Simulation summary

| Compound | System | Functional | Remark | Result |
|---|---|---|---|---|
| interstitial O at the coincidence interface of C54 TiSi2(001) with two sheets of graphene | one solute atom per 0.59 nm², matched at 1:4 surface cells, rotated by 0.1°, graphene strained by -2.8% and -3.4%, with a the shortest axis and c the longest | rev-vdW-DF2 | not checked against measurements; an idealized interface, with no sites tried inside the graphene | segregation energy from an interstitial site in bulk TiSi2 (negative if bound) (most stable site) -2.56 eV |
| interstitial C at the (131) twin boundary in C54 TiSi2 | most stable interstitial site, one solute atom per 0.73 nm², with a the shortest axis and c the longest | r2SCAN | not checked against measurements | segregation energy from an interstitial site in bulk TiSi2 (negative if bound) -1.28 eV |
| interstitial C at the coincidence interface of C54 TiSi2(001) with Ti-terminated TiN(111) | one solute atom per 1.38 nm², matched at 7:19 surface cells, rotated by 4.2°, TiN strained by -3.1% and -3.6%, with a the shortest axis and c the longest | PBEsol | not checked against measurements; an idealized interface, with no sites tried inside the TiN; the host has moments that may be an artifact; the interface was relaxed in a higher electronic state | segregation energy from an interstitial site in bulk TiSi2 (negative if bound) (most stable site) -2.40 eV |
| interstitial C at the coincidence interface of C54 TiSi2(001) with Si-terminated 3C-SiC(111) | most stable interstitial site, one solute atom per 0.59 nm², matched at 3:7 surface cells, rotated by 10.7°, SiC strained by 1.6% and 1%, with a the shortest axis and c the longest | r2SCAN | not checked against measurements; an idealized interface, with no sites tried inside the SiC | segregation energy from an interstitial site in bulk TiSi2 (negative if bound) -1.90 eV |
| interstitial O at the coherent interface of C54 TiSi2(001) with O-terminated α-quartz SiO2(0001) | one solute atom per 0.59 nm², matched at 1:1 surface cells, rotated by 0.1°, SiO2 strained by -2.9% and -3.4%, with a the shortest axis and c the longest | PBEsol | not checked against measurements; an idealized interface, with no sites tried inside the SiO2 | segregation energy from an interstitial site in bulk TiSi2 (negative if bound) (most stable site) -2.61 eV |
| interstitial H at the coincidence interface of C54 TiSi2(001) with Ru(0001) | 1 solute atom per 0.79 nm², 1:3 surface cell match, 29.9° rotation, Ru strained by 2% and 1.4%, a < b < c setting | r2SCAN | not checked against measurements; an idealized interface, with no sites tried inside the Ru | segregation energy from an interstitial site in bulk TiSi2 (negative if bound) (most stable site) -0.10 eV |
| interstitial C at the coincidence interface of C54 TiSi2(001) with bcc Ta(110) | most stable interstitial site, one solute atom per 1.18 nm², matched at 6:15 surface cells, rotated by 10.7°, Ta strained by 1.6% and 0.2%, with a the shortest axis and c the longest | r2SCAN | not checked against measurements; an idealized interface, with no sites tried inside the Ta | segregation energy from an interstitial site in bulk TiSi2 (negative if bound) -3.20 eV |